{"formula": "substitutional N on an O site near the amorphous Al2O3/amorphous InGaZn4O7 interface", "case": "at a depth of 2.2 Å in amorphous InGaZn4O7 from interface 1, 4-fold coordinated by Zn", "xc": "hybrid DFT (HSE06)", "remark": "one site in one model; a metastable level; the glass itself may hold the carrier; includes a wider rearrangement of the stack; not converged with the cell's size; this method missed its lab check", "transition level above valence band of amorphous InGaZn4O7 (+4/+3) [eV]": 1.79, "transition level below conduction band of amorphous InGaZn4O7 (+4/+3) [eV]": 0.68, "transition level above valence band of amorphous Al2O3 (+4/+3) [eV]": 1.58, "transition level below conduction band of amorphous Al2O3 (+4/+3) [eV]": 3.86, "transition level above valence band of amorphous InGaZn4O7 (+2/+1) [eV]": 2.05, "transition level below conduction band of amorphous InGaZn4O7 (+2/+1) [eV]": 0.42}